Simulation summary

| crystal | space group | system | method | result |
|---|---|---|---|---|
| Cs₂RbGe₂Br₇ | C2/m | - | r2SCAN with spin–orbit coupling | SOC-induced valence-band spin splitting 0.00 meV; valence-band spin-splitting coefficient α 0.00 eV Å; spin splitting of the conduction band 0.00 meV; conduction-band spin-splitting constant α 0.00 eV Å |
| SmRu4B4 | I41/acd | 99Ru Mössbauer spectrum | r2SCAN | Ru Mössbauer shift δ (w.r.t. Ru metal) -0.23 mm/s; electric quadrupole interaction parameter eQV_zz for ruthenium -0.44 mm/s; Vzz at the Ru nucleus -5.66 ×10²¹ V/m²; (Vxx − Vyy)/Vzz at the Ru site 0.85 |
| MgCuP | P6₃mc | - | r2SCAN | hole effective mass mh* in the (001) plane 0.41 m_e; hole effective mass along c 1.0 m_e |
| FeAlSi | I4mm | - | r2SCAN | maximum sphere-projected spin moment 1.31 Bohr magnetons |
| AgPS₃ | P4₂/mnm | - | r2SCAN+rVV10 | average Bader volume per Ag atom 21.8 Å3; average Bader volume per P atom 10.8 Å3; average Bader volume per S atom 27.9 Å3 |
| V(OH)F | P212121 | - | r2SCAN+U | net spin moment 0.0 μ_B/atom |
| Zr₂CuIn | P4/mmm | - | r2SCAN | ħω_p 3.66 eV; root-mean-square Fermi velocity 4.16 ×10⁵ m/s; product of electrical resistivity ρ and carrier mean free path λ 16.7 ×10⁻¹⁶ Ω m²; minimum unscreened plasma frequency 3.44 eV; maximum plasma frequency 3.77 eV; ρ × λ (best axis) 13.9 ×10⁻¹⁶ Ω m² |
| CrPd6Au5 | Immm | - | r2SCAN | net spin moment 0.0 μ_B/atom |
| Ac₄TiO₄Se₄ | C2/m | - | r2SCAN | electron occupation of the 6d subshell per actinium atom 1.3; Ac 6d-band center vs. VBM (occupied states) -2.76 eV; electron occupation of the 5f subshell per actinium atom 0.5; Ac 5f-band center vs. VBM (occupied states) -2.24 eV; electron occupation of the 3d subshell per titanium atom 2.2; Ti 3d-band center vs. VBM (occupied states) -3.10 eV |
| C₂₀H₁₄F₂N₂ | P2₁/c | - | r2SCAN+rVV10 | calculated Eg 1.9 eV |
| La6As2PTe3 | C2/m | - | r2SCAN+rVV10 | closest La–P contact distance 2.97 angstrom; closest La–As contact distance 3.04 angstrom; closest La–Te contact distance 3.26 angstrom |
| C13H17NO3SSe2 | P-1 | - | r2SCAN+rVV10 | hole mass 14° off the a-axis 36 m_e; effective mass of holes at 17° to the ab-plane normal 47 m_e |
| CaScCu2Ge2 | P-3m1 | - | r2SCAN | bulk modulus B0 79 GPa |
| VP4O12 | P21 | - | r2SCAN+U | site-averaged V spin moment (incl. induced contributions) 1 Bohr magnetons |
| Ra2CeOsO6 | Fm-3m | - | r2SCAN | electron occupation of the 2p subshell per oxygen atom 4.9; centroid of the occupied O 2p PDOS (EF = 0) -4.50 eV |
| BaInAl | Pnma | - | r2SCAN | bulk modulus B0 36 GPa |
| RbEuPO₄ | Pnma | - | r2SCAN | electron occupation of the 3p subshell per phosphorus atom 1.0; P 3p-band center vs. VBM (occupied states) -8.84 eV; electron occupation of the 2p subshell per oxygen atom 4.9; O 2p-band center vs. VBM (occupied states) -6.50 eV |
| KYHgCl₆ | P3̄1c | - | r2SCAN+rVV10 | electron occupation of the 3p subshell per potassium atom 6.0; K 3p-band center vs. VBM (occupied states) -11.14 eV; electron occupation of the 4d subshell per yttrium atom 1.6; electron occupation of the 5d subshell per mercury atom 10; Hg 5d-band center vs. VBM (occupied states) -4.86 eV; electron occupation of the 3p subshell per chlorine atom 5.5 |
| PdAsO4 | Pnc2 | - | HSE06 | calculated minimum direct band gap 1.43 eV |
| Sr₂AuScO₆ | Fm3̄m | - | r2SCAN shifted to the HSE06 gap | long-wavelength refractive index 2.23; high-frequency dielectric constant 4.97; n at 589 nm 2.33; V-number 16; E_onset (direct absorption, α = 1/μm) 3.42 eV; calculated absorption threshold measured from the band-gap energy 0.14 eV |
| Cu3Sn(PO4)4 | Pm | - | r2SCAN | valence-band separation Ev1 − Ev2 within the VBM spin channel 0.14 eV |
| TiAu₂ | I4/mmm | - | r2SCAN | average Bader charge of Ti 1.56 e; average Bader charge of Au -0.78 e |
| Ca₃Sn | P6₃/mmc | - | r2SCAN | Vzz at the Ca nucleus -0.79 ×10²¹ V/m²; (Vxx − Vyy)/Vzz at the Ca site 0.19; magnitude of the Ca quadrupole coupling constant 0.782 MHz; highest Ca NQR frequency 0.167 MHz; Vzz at the Sn nucleus -1.92 ×10²¹ V/m²; (Vxx − Vyy)/Vzz at the Sn site 0.00 |
| LaCe₂Pd₄Si₄ | Immm | - | r2SCAN | average Bader volume per La atom 21.7 Å3; average Bader volume per Ce atom 20.6 Å3; average Bader volume per Pd atom 21.3 Å3; average Bader volume per Si atom 18.2 Å3 |
| FeRhIr | P3m1 | - | r2SCAN | net spin moment 0.0 μ_B/atom |
| NbNi₅Pt₂ | Pbam | - | r2SCAN | net spin moment 0.3 μ_B/atom |
| Mo₃Cr₃C | Fd3̄m | - | r2SCAN | Vzz at the Mo nucleus 4.68 ×10²¹ V/m²; (Vxx − Vyy)/Vzz at the Mo site 0.56; magnitude of the Mo quadrupole coupling constant 2.49 MHz; highest Mo NQR frequency 0.708 MHz; Vzz at the C nucleus 0.04 ×10²¹ V/m² |
| C₁₀H₁₀O₇ | P1̄ | - | r2SCAN+rVV10 | E(VB) − E(VB−1) 0.00 eV |
| CsCaScBr₆ | P312 | - | r2SCAN+rVV10 | volume 39 Å3/atom |
| Y3In2Al | Cmmm | - | r2SCAN | unscreened plasma energy of the conduction electrons 3.64 eV; smallest principal value of unscreened ħω_p 3.40 eV; energy of the lowest-lying plasmon 12.74 eV; plasmonic figure of merit −ε′/ε″ at 633 nm 0.14; total solar absorptance of an opaque surface 40 %; luminous transmittance of a 10 nm thick film 18 % |
| Cs₂K₂RuO₄ | C2/m | - | r2SCAN | hole eff. mass (a direction) 10 m_e; hole mass along the b-axis 20 m_e |
| Nb₂V₃P₂ | C2/m | - | r2SCAN | volume 14 Å3/atom |